Computed values

According to r²SCAN+rVV10, a slab model of the monoclinic ZrO$_{2}$ (111) surface (P21/c, free-standing, 5 cation layers) (with 6 adsorbed H$_{2}$O per face in a 49 Å² surface unit cell) (remark: the same calculation in HSE06 missed its lab check; some molecules are loosely bound and turn easily; sensitive to the arrangement of H; the k-mesh can miss a band edge) has an ionisation energy (from the bulk band edge, mean of both faces) of 6.19 eV.
According to one-shot HSE06 on r²SCAN+rVV10 orbitals and geometries, a free-standing (101) slab of tetragonal (P42/nmc) Hf$_{0.5}$Zr$_{0.5}$O$_{2}$ with 5 cation layers (hkl for a 3.6 × 3.6 × 5.2 Å cell, Hf/Zr planes alternating, 2 × (O → NH) per face per 45 Å²) (remark: this method missed its lab check; sensitive to the arrangement of H; the k-mesh can miss a band edge) has an ionisation energy (from the bulk band edge, face with the higher vacuum level) of 7.41 eV and an ionisation energy (from the bulk band edge, face with the lower vacuum level) of 7.37 eV.
According to one-shot HSE06 on r²SCAN+rVV10 orbitals and geometries, a free-standing (001) film of 6 cation layers cut from polar orthorhombic (Pca21) HfO2 (polar axis c, bare, faces named by its polarization as cut) (remark: not checked against measurements; the film left that phase as it relaxed, and what it became depends on the search; the k-mesh can miss a band edge) has an ionisation energy (polarization's positive face) of 8.19 eV, an ionisation energy (polarization's negative face) of 8.19 eV, an electron affinity (polarization's positive face) of 2.76 eV, an electron affinity (polarization's negative face) of 2.76 eV and a calculated band gap (counting any surface states) of 5.43 eV.
According to one-shot HSE06 on r²SCAN+rVV10 orbitals and geometries, a free-standing (101) film of 6 cation layers cut from rutile (P42/mnm) TiO2 (2×1 cell, with 5 H2O taken up on each face per 50 Å² cell) (remark: this method missed its lab check; some molecules are loosely bound and turn easily; sensitive to the arrangement of H; the k-mesh can miss a band edge) has an ionisation energy (from the bulk band edge, face with the higher vacuum level) of 6.82 eV and an ionisation energy (from the bulk band edge, face with the lower vacuum level) of 6.55 eV.